formula  system  method  remark  integrated IR absorption intensity per cell, polarised along the surface normal [km/mol]
Si(001)-(2×1):H surface (termination intact outside the sites involved)  band of the antisymmetric deformation of CH3 bonded to Ge (2 modes per cell) at the reacting site after the step SiH3CH3(g) → SiH3* + CH3* (at neighbouring atoms of two dimers in one row (bare Ge and bare Ge)), 2.4 nm² cell  r2SCAN+rVV10  not checked against measurements; the product may have lower forms  1.7
α-cristobalite SiO2(101) surface with 4.9 single silanol groups per nm²  band of the O-H stretch of hydrogen-bonded OH bonded to Si (one mode per cell) at the reacting site after the step O-Hf(OMe)3* → O-HfH(OMe)2* + H2C=O (earlier: Hf(OMe)4 monomer binds at O-H and loses OMe as MeOH), 1.6 nm² cell  r2SCAN+rVV10  not checked against measurements; the product may have lower forms  280
NH2/NH-terminated β-Si3N4(0001) (6.0 NH2 nm⁻², 6.0 NH nm⁻²)  band of the scissor of CH2 bonded to two C (one mode per cell) at the reacting site after the step N-H* + Ru(EtCp)(dmpd) → N-Ru(EtCp)* + Hdmpd (dmpd = 2,4-dimethylpentadienyl), 1.5 nm² cell  rev-vdW-DF2  not checked against measurements; the product may have lower forms  0.3